Within GGA-PBEsol, La2CaSiO6 (R-3) is found to have an energy of formation of -3.28 eV per atom.
Within GGA-PBEsol, KCN (R3m) (at 5 GPa) is found to have a mean electron mass of 0.78 electron masses.
In the lab, AlP (F-43m) shows a Debye temperature of 687 K (300 K). Within GGA-PBEsol, rock-salt AlP (Fm-3m) is found to have an elastic constant C44 of 35.64 GPa, a Poisson's ratio (Hill average) of 0.308, a longitudinal speed of sound in a polycrystal of 7.584 km/s, a transverse speed of sound in a polycrystal of 3.991 km/s and an elastic Debye temperature of 527.2 K.
PbInSb (P63mc) (in the unit cell of InSnSb) was studied in r²SCAN, where its mean distance to the nearest neighbour equals 3.018 Å and its mean distance from the Pb site to its 6 nearest neighbours equals 3.173 Å.
Within PET-MAD-S 1.6+D3(BJ) (machine-learned potential), AsAt3 (R-3) is found to have a shear modulus (Hill average) of 6.85 GPa, a Young's modulus (Hill average) of 16.84 GPa, an elastic constant C11 of 23.12 GPa, an elastic constant C12 of 6.13 GPa, an elastic constant C13 of 4.87 GPa and an elastic constant C33 of 16.66 GPa.
Ga2TlAg3Te6 (I-4) was studied in r2SCAN+SOC (remark: doubtful: it includes the strain energy of another functional's geometry), where its energy of formation equals -0.27 eV per atom.
Within PET-MAD-S 1.6 (machine-learned potential), Ti2GaAl3 (R-3m) (on the lattice of Hf2GaAl3) is found to have a bulk modulus of 77 GPa.
Ag5Ti2 (R-3m) (under 6 GPa) was studied in MS-PBEl, where its density of states within about 0.2 eV of the Fermi level equals 0.539 states/eV per atom.
MnCrCaP2 (I-4m2) was studied in MS-PBEl (remark: doubtful: it includes the strain energy of another functional's geometry), where its energy of formation equals -0.64 eV per atom.
Within EAM (force field), MoW4Ta5 (P4/mmm) (+3% uniaxial deformation along [110]) is found to have a volume of 17.0 Å³ per atom.
In2ZnSiO4 (C2/m) (+3% biaxial strain in the (001) plane) was studied in WC, where its theoretical band gap equals 0.00 eV.
IrMnLaP2 (F222) was studied in GGA-PBEsol, where its volume equals 16.5 Å³ per atom.